Within r2SCAN, Co substituting for Al at the coincidence interface of Al-terminated θ-CuAl2(001) with N-terminated WC-type TaN(0001) (one solute atom per 1.08 nm², matched at 3:15 surface cells, rotated by 15°, TaN strained by 0.1% and -3.7%) (remark: not checked against measurements; an idealized interface, with no sites tried inside the TaN; may depend strongly on the coverage; the conductor would break within itself first; the fracture surfaces are metastable) is found to have a free-surface segregation energy from a substitutional site in bulk CuAl$_2$ (negative if bound), solute on the CuAl$_2$ fracture surface of -1.92 eV.